Calculated properties

LAK gives WMo3S4Te4 (Cm) a calculated widest gap in the density of states around E$_{F}$ of 0.715 eV and a calculated HOMO-LUMO gap of 0.715 eV.

HLE17 predicts that a neutral O monovacancy (site 2 of 5) in Ca$_{2}$CrPO$_{7}$ (Cm, #8) (supercell of 33 atoms) has a M$_{tot}$ per cell of 2.994 Bohr magnetons and a highest spin moment of any atom of 1.426 Bohr magnetons.

DFT (LDA) predicts that a nanosheet of Cu$_{2}$CrS$_{4}$ (I-42m, #121) (3-layer stack) has a conduction band minimum below the vacuum level of 5.37 eV.

MEAM (force field) gives a (10-11) slab of Co$_{4}$Pd (R-3m, #166) (8.8 Å thin film) a surface formation energy of 2.06 J/m².